HSE predicts that the (101) surface of TiNb4Ge3 (space group I4/mcm) (4.5 Å film) has a WF of 4.09 eV.

r²SCAN+rVV10 predicts that a (110) slab of arsenopyrite-type FeAsSe (d_slab = 11.8 Å) (remark: doubtful) has a WF of 4.99 eV.

DFT-LDA predicts that the (11-20) surface of Sc2InSe (space group R-3m) (3.6 Å film) has a WF of 3.79 eV.

vdW-DF2 predicts that the (101) surface of Hf3Mn2Fe (space group P4/mmm) (11.8 Å film) has a WF of 3.76 eV.

r²SCAN+SOC gives the (111) surface of Hf3Si (space group Pm-3m) (12.2 Å film) a WF of 4.08 eV.

GGA-PBEsol predicts that a (001) slab of NiAu2Zn2 (space group C2/m) (d_slab = 15.9 Å) has a WF of 4.43 eV.

r²SCAN+SOC gives the (110) surface of Y4RuPt3 (space group P4/mmm) (7.3 Å film) a WF of 3.52 eV.

HSE gives the (10-10) surface of CaLa2Ag6 (space group P6/mmm) (14.3 Å film) a WF of 3.36 eV.

SCAN+rVV10 predicts that the (100) surface of ZrIn2Al (space group I4/mmm) (8.2 Å film) has a WF of 4.29 eV.

DFT-LDA gives a (10-11) slab of AlB2-type CrB2 (d_slab = 9.6 Å) a WF of 5.38 eV. Measurements on CrB2 (P6/mmm) find a work function of 3.36 eV (probably effective work function, thermionic emission).

DFT-LDA gives a (110) slab of AuInSn (space group F-43m) (d_slab = 4.7 Å) a WF of 4.38 eV.

r²SCAN predicts that the (001) surface of Y2Al3Si2 (space group C2/m) (6.4 Å film) has a WF of 3.50 eV.

r²SCAN+rVV10 predicts that a (10-10) slab of Ni2Zn2Ge (space group P-3m1) (d_slab = 6.8 Å) has a WF of 4.51 eV.

r²SCAN+SOC gives a (10-11) slab of Mg4YCu2 (space group R-3m) (d_slab = 4.1 Å) a WF of 3.48 eV.

vdW-DF3-opt2 gives the (11-20) surface of Hf2PSe (space group R3m) (7.2 Å film) a WF of 4.20 eV.

HSE gives a (001) slab of Y5Bi4S (space group I4/m) (d_slab = 9.2 Å) a WF of 3.42 eV.

r²SCAN gives the (110) surface of TaPtCuZn (space group F-43m) (8.7 Å film) a WF of 4.55 eV.

GGA-PBEsol gives a (101) slab of TiW4 (space group I4/m) (d_slab = 8.6 Å) a WF of 4.07 eV.

MGGAC predicts that the (110) surface of HfPdAgIn (space group F-43m) (4.7 Å film) has a WF of 4.21 eV.

GGA-PBEsol gives a (110) slab of TaMn (space group Pm-3m) (d_slab = 8.6 Å) a WF of 4.76 eV.

HISS gives the (001) surface of ScTi3 (space group Pmmn) (15.7 Å film) a WF of 3.36 eV.

HSE12s predicts that a (100)-oriented film of HfVGa (~9 Å thick, indexed on the ordered crystal's axes) has a WF of 3.85 eV.

r²SCAN gives a (100)-oriented film of Rh2CoSe6 (film thickness ~9 Å, plane indexed on the ordered lattice, Te replacing the outermost Se atoms) a WF of 4.61 eV.

r²SCAN predicts that a (10-10) film of Sr2NiCu (about 7 Å thick (on the ordered crystal's own axes), with Ag for the outermost Cu) has a WF of 2.82 eV.